Within HSE06 hybrid DFT, the Hᵢ-Fᵢ associate in baddeleyite-type hafnium dioxide (charge +1, spin 1/2, about C1 symmetry, nucleus: Hf with 7 O at 2.05 to 2.24 Å, 3.06 Å from the atom with the most spin) is found to have a spin-up minus spin-down electron count in the atom's Voronoi cell of -0.006 electrons and an integrated d spin density inside the atomic PAW sphere of -0.005 electrons.
Within HSE06 hybrid DFT, the V_Si-C_Si associate in 4H-silicon carbide (4H polytype, charge -2, spin 1, on the hexagonal site of Si and the quasi-cubic site of Si, about C1 symmetry, nucleus: Si with 4 C at 1.83 to 1.93 Å, 3.53 Å from the atom with the most spin) is found to have a spin-up minus spin-down electron count in the atom's Voronoi cell of 0.007 electrons, a PAW-sphere s spin population of the atom of -0.003 electrons, an atomic p spin population ρ_p (PAW sphere) of -0.008 electrons and an integrated d spin density inside the atomic PAW sphere of 0.010 electrons.
The Fe_Si defect in diamond cubic silicon (charge 0, spin 2, about Cs symmetry, nucleus: Si with 4 Si at 2.34 to 2.36 Å, 3.92 Å from the atom with the most spin, mean of 3 alike) was studied in PBEsol on HSE06 geometries (remark: not a gapped ground state in this method), where its spin-up minus spin-down electron count in the atom's Voronoi cell equals 0.032 electrons.
The V_Hf defect in hafnon (hafnium orthosilicate) (charge -1, spin 1/2, about C1 symmetry, nucleus: Si with 4 O at 1.58 to 1.66 Å, 3.24 Å from the atom with the most spin) was studied in r2SCAN on HSE06 geometries (remark: this charge is never the stable one), where its spin-up minus spin-down electron count in the atom's Voronoi cell equals -0.001 electrons.
Within HSE06 hybrid DFT, the P_Si-Ge_Si associate in alpha-quartz silicon dioxide (P3₂21, no. 154) (charge 0, spin 1/2, about C1 symmetry, nucleus: Si with 4 O at 1.60 to 1.62 Å, 3.19 Å from the atom with the most spin) (remark: this charge is never the stable one) is found to have a spin-up minus spin-down electron count in the atom's Voronoi cell of 0.007 electrons, a PAW-sphere s spin population of the atom of 0.003 electrons, an atomic p spin population ρ_p (PAW sphere) of 0.004 electrons and an integrated d spin density inside the atomic PAW sphere of 0.001 electrons.
The V_N-Fe_Ga associate in alpha-gallium(III) nitride (charge 0, spin 2, about Cs symmetry, nucleus: Fe with 3 N at 1.99 to 2.03 Å, part of the defect and with the most spin) was studied in DD-PBE0 on HSE06 geometries, where its spin-up minus spin-down electron count in the atom's Voronoi cell equals 3.634 electrons.
Within PBEsol on HSE06 geometries, a vacancy of O next to a vacancy of O in cubic Y2O3 (Ia-3) (charge +1, spin 1/2, about C2 symmetry, nucleus: Y with 4 O at 2.23 to 2.24 Å, with the most spin) is found to have a spin-up minus spin-down electron count in the atom's Voronoi cell of 0.197 electrons.
N on O's site next to a vacancy of O in rutile SnO2 (P42/mnm) (charge +2, spin 1/2, about C2v symmetry, nucleus: Sn with 4 O at 1.96 to 2.04 Å and 1 N at 2.07 Å, 2.07 Å from the atom with the most spin, mean of 2 alike) was studied in HSE06 hybrid DFT, where its spin-up minus spin-down electron count in the atom's Voronoi cell equals -0.011 electrons, its PAW-sphere s spin population of the atom equals -0.009 electrons, its atomic p spin population ρ_p (PAW sphere) equals -0.011 electrons, its integrated d spin density inside the atomic PAW sphere equals 0.003 electrons and its f component of the site's PAW-sphere spin magnetisation equals 0.005 electrons.
The Oᵢ defect in β-silicon nitride (P6₃/m, no. 176) (charge +1, spin 1/2, about C1 symmetry, nucleus: Si with 1 O at 1.66 Å and 3 N at 1.68 to 1.70 Å, 2.73 Å from the atom with the most spin) was studied in HSE06 hybrid DFT, where its spin-up minus spin-down electron count in the atom's Voronoi cell equals 0.014 electrons, its PAW-sphere s spin population of the atom equals 0.004 electrons, its atomic p spin population ρ_p (PAW sphere) equals 0.008 electrons and its integrated d spin density inside the atomic PAW sphere equals 0.005 electrons.
Within PBEsol on HSE06 geometries, the Ge_Hf defect in ordered Hf₀.₅Zr₀.₅O₂ (Pc, no. 7) (polar orthorhombic phase, Hf and Zr in alternate (001) planes, charge -1, spin 1/2, about C1 symmetry, nucleus: Hf with 7 O at 2.07 to 2.26 Å, 3.49 Å from the atom with the most spin) (remark: this charge is never the stable one) is found to have a spin-up minus spin-down electron count in the atom's Voronoi cell of 0.009 electrons.
The V_O-Al_Si associate in sinoite (disilicon dinitride oxide) (charge 0, spin 1/2, about C1 symmetry, nucleus: Si with 1 O at 1.62 Å and 3 N at 1.72 to 1.74 Å, 3.02 Å from the atom with the most spin) was studied in DD-PBE0 on HSE06 geometries (remark: this charge is never the stable one), where its spin-up minus spin-down electron count in the atom's Voronoi cell equals 0.006 electrons.
Y on Al's site in alpha-Al2O3 (R-3c) (charge +1, spin 1/2, about C1 symmetry, nucleus: Al with 5 O at 1.79 to 2.00 Å, 2.34 Å from the atom with the most spin) was studied in r2SCAN on HSE06 geometries, where its spin-up minus spin-down electron count in the atom's Voronoi cell equals -0.003 electrons.